Simulation summary

Hf2ZnSi2 (C2/m) / DFT (r2SCAN) / Fermi-level density of states g(EF) in the presence of SOC: 0.20 per eV per atom / cohesive energy with SOC: 5.18 eV per atom
CaTi3Bi4 (Fmmm) / DFT (r2SCAN) / Fermi-level density of states g(EF) in the presence of SOC: 0.41 per eV per atom
TiTa4Mo (C2/m) / DFT (r2SCAN) / Fermi-level density of states g(EF) in the presence of SOC: 1.18 per eV per atom
Mg2CoRhSb2 (Ibam) / DFT (r2SCAN) / Fermi-level density of states g(EF) in the presence of SOC: 0.39 per eV per atom
Nb5Au4Si4 (I4/m) / DFT (r2SCAN) / Fermi-level density of states g(EF) in the presence of SOC: 0.41 per eV per atom
SrPt2In2 (C2/m) / DFT (r2SCAN) / Fermi-level density of states g(EF) in the presence of SOC: 0.39 per eV per atom
VWCr (Cmcm) / DFT (r2SCAN) / Fermi-level density of states g(EF) in the presence of SOC: 0.44 per eV per atom / cohesive energy with SOC: 5.21 eV per atom
Ba4YbMn3O12 (R-3m) / r2SCAN+U / Fermi-level density of states g(EF) in the presence of SOC: 0.16 per eV per atom